hydroxylated wurtzite ZnO(10-10), with 3.0 terminal OH, 3.0 bridging OH and 3.0 H2O per nm², etch step *Zn + *OH + HI(g) → *Zn-I + H2O(g) (HI turning OH into H2O), 1.34 nm² cell by r2SCAN+rVV10 => length of the new zinc–iodine bond in the reaction product 2.57 Å